First-principles data

At the r²SCAN+rVV10 level, scandium monotelluride [P4/nmm] shows an interband ε2 (0.5 eV) of 17, an interband ε2 (0.75 eV) of 21, an interband ε2 (1 eV) of 11, an interband ε2 (1.25 eV) of 7.1, an interband ε2 (1.5 eV) of 6.3 and an interband ε2 (2 eV) of 3.9.
According to r²SCAN+rVV10, KAuTe [P63/mmc] has a states at the Fermi level per eV per atom of its element (Au 5d) of 0.015, a states at the Fermi level per eV per atom of its element (Te 5s) of 0.00 and a states at the Fermi level per eV per atom of its element (Te 5p) of 0.038.
According to r²SCAN, Mg2PSe [R3m] has a nearest neighbours (P–P) of 2.36 Å, a nearest neighbours (Mg–P) of 2.58 Å and a nearest neighbours (Mg–Se) of 2.77 Å.
According to r²SCAN+rVV10, Na2AuSb [Cmcm] has an electron mass (along c) of 0.10 m_e, an electron mass (along a) of 0.64 m_e and an electron mass (along b) of 0.85 m_e.
At the r²SCAN level, RuPd2Al3 [P4/mmm] shows a calculated band gap of 0.00 eV.
At the r²SCAN level, Mg2RhTe [Cmcm] shows a shear modulus of 39.7 GPa, a Young's modulus of 99.8 GPa, a Poisson ratio of 0.26, a density of 5.42 g/cm³, a hydrostatic bulk modulus of 68.6 GPa and a universal anisotropy index of 0.17.
At the HSE level, UP2O8I [C2/m] shows a calculated least direct gap of 2.02 eV.
At the r²SCAN level, NaRh2(P2O7)2 [P-1] shows a states at the Fermi level per eV per atom of its element (Rh 4d) of 1.70, a states at the Fermi level per eV per atom of its element (P 3p) of 0.019 and a states at the Fermi level per eV per atom of its element (O 2p) of 0.16.
According to r²SCAN, BaZn(SeO4)2 [R-3] has an elastic constant (C11) of 112 GPa, an elastic constant (C12) of 39.3 GPa, an elastic constant (C13) of 36.2 GPa, an elastic constant (C33) of 61.6 GPa, an elastic constant (C44) of 32.2 GPa and an elastic constant (C14) of 10.3 GPa.
According to r²SCAN, SrMgGaSn2 [I-4m2] has a mean Bader charge (Sr) of 1.40 e, a mean Bader charge (Mg) of 1.52 e, a mean Bader charge (Ga) of -0.40 e and a mean Bader charge (Sn) of -1.26 e.
According to HSE, Rb2PaF7 [C2/c] has a calculated least direct gap of 6.40 eV, a calculated band gap with spin-orbit coupling of 6.02 eV and a calculated least direct gap with spin-orbit coupling of 6.02 eV.
At the r²SCAN level, VFeGe [C2/m] shows a mean Bader charge (V) of 0.86 e, a mean Bader charge (Fe) of -0.11 e and a mean Bader charge (Ge) of -0.76 e.
At the r²SCAN+U+rVV10 level, Ni2IBr3 [P-3m1] shows a formation energy of -0.56 eV per atom.
At the r²SCAN+U level, Na2MnRuO6 [P2_1/c] shows an electrons per atom (filled shells, Mn 3d) of 4.8, a band centre from the Fermi level (filled shells, Mn 3d) of -4.60 eV, an electrons per atom (filled shells, Ru 4d) of 5.5, a band centre from the Fermi level (filled shells, Ru 4d) of -5.15 eV, an electrons per atom (filled shells, O 2p) of 4.9 and a band centre from the Fermi level (filled shells, O 2p) of -3.22 eV.
At the r²SCAN+rVV10 level, Sb2Se [C2/m] shows a states at the Fermi level of 0.31 per eV per atom.
At the r²SCAN+U level, Mn3O4F2 [P-1] shows an electron density of states mass of 1.7 m_e, an effective density of conduction states at 300 K of 5.5e+19 per cm³, a distance to the next conduction band of its spin of 0.52 eV, a hole mass of 3.8 m_e, a hole density of states mass of 6.4 m_e and an effective density of valence states at 300 K of 4e+20 per cm³.